First-principles data

1. ordered Cd<sub>0.6</sub>Zn<sub>0.4</sub>S (C2): HISS calculated E<sub>g</sub>^dir 2.941 eV
2. ZnWO4 (P21/c), (001) surface, 5.1 Å film: vdW-DF3-opt1 ionization potential (IP) 7.38 eV
3. Li4SSe (P4/mmm), P substituting for S, 1 in 4: r²SCAN a 4.167 angstrom, lattice parameter c 5.802 angstrom, average nearest-neighbor distance at the 8-coordinate dopant site 2.556 angstrom, per-atom volume change ΔV/V<sub>0</sub> 1.962 %
4. Sc<sub>3</sub>Ag<sub>2</sub>Ga<sub>4</sub> (C2/m), (001)-oriented surface, 14.5 Å film: HISS electron work function 4.18 eV
5. Cd<sub>2</sub>OTe (I-42d), (110)-oriented surface, 8.2 Å film: TM (remark: doubtful: it includes the strain energy of another functional's geometry) surface energy per unit area 0.51 J/m^2
6. BaAgCuSb<sub>2</sub> (P4/nmm), (100)-oriented surface, 7.1 Å film: GGA-PBEsol electron work function 3.97 eV
7. silver orthotellurate (R-3), Cu<sub>i</sub><sup>0</sup>, 26-atom cell: r²SCAN maximum change in position of a host atom 1.118 angstrom
8. FeCoSi (P-62m), neutral Fe-on-Co antisite, 27-atom cell, from the pure elements: AM05 (remark: doubtful: it includes the strain energy of another functional's geometry) E<sub>f</sub> 0.17 eV